Calculated properties

clean InP(110), surface In atom (bonded to 3 P, and to N of the adsorbate; 0.3 Å below the adsorbate-free surface's top heavy atom) beside intact adsorbed SiMe2(NMe2)2, coverage 0.68 per nm²
functional: r2SCAN+rVV10
shortest bond length In-P: 2.53 Å
longest bond length In-P: 2.61 Å
bond length In-N (to the adsorbate): 2.38 Å